First-principles data

formula, space group, system, method, remark, result
La6NbO12, R-3, "(10-11) surface, 13.2 Å film", hybrid DFT (HSE06), doubtful: it includes the strain energy of another functional's geometry, γ_surf 0.9 J/m²
tetragonal RbAuC2, "P4/mmm, tetragonal", "(110) surface plane, 6.3 Å film", DFT (LDA), -, conduction band minimum below the vacuum level 2.3 eV
monoclinic Ta3TiC3Si, "Cm, monoclinic", "neutral C vacancy (next to 4 Ta and 1 Ti), 24-atom cell", DFT-PBEsol, -, mean outward relaxation of the nearest neighbours around the defect 0.027 angstrom; max. displacement of host atoms 0.106 angstrom
trigonal AgAl5, "P-3m1, trigonal", -, hybrid DFT (HSE06), -, N(E) within ~0.2 eV of EF 0.359 states/eV per atom
monoclinic ordered HfS1.5Se0.5, "Pm, monoclinic", "neutral native S interstitial, 24-atom cell", PBE0, -, calculated maximum bandgap in the neighbourhood of the Fermi energy 2.234 eV; calculated occupied-unoccupied gap 2.234 eV
tetragonal MgAg2SiS4, "I-42m, tetragonal", "Ga replacing Si, 1 in 4", DFT-PBEsol, -, substitution energy 0.8 eV
rhombohedral TaMo6, "R-3m, rhombohedral", "(0001) surface plane, 6.4 Å film", DFT (r2SCAN), -, N(E) within ~0.2 eV of EF 0.907 states/eV per atom
tetragonal MnNi3Sn8, "P422, tetragonal", -, DFT (r2SCAN), -, V/N 19 A^3/atom
orthorhombic ordered Ga0.6Al0.4P0.6Sb0.4, "Imm2, orthorhombic", -, SevenNet-0 (machine-learned potential), -, enthalpy of formation -0.3 eV atom⁻¹
tetragonal CaNi4Sn2, "I4/mcm, tetragonal", "(101) surface plane, 10.9 Å film", HSEsol, doubtful: it includes the strain energy of another functional's geometry, γ_surf 1.5 J/m²
tetragonal Sc3CoAu2, "P4/mmm, tetragonal", "Nb replacing Sc (13-fold site), 1 in 12", mBEEF, doubtful, net magnetic moment of the simulation cell (spin only) 2.902 μ_B
Y3Cu, P4/mmm, -, DFT (r2SCAN), -, N(E) within ~0.4 eV of EF 1.258 states/eV per atom